{"compound": "Sc5AsSe4", "space_group": "Immm", "system": "neutral Sc vacancy (site 2 of 3), 30-atom cell", "method": "DFT (LDA)", "density of states within about 0.4 eV of the Fermi level [states/eV per atom]": 0.507}
{"compound": "RuCoNi", "space_group": "Pmm2", "method": "DFT (r2SCAN)", "density of states within about 0.4 eV of the Fermi level [states/eV per atom]": 1.068, "spin polarisation near the Fermi level [%]": -37.98, "largest spin moment on one atom [μB]": 1.966}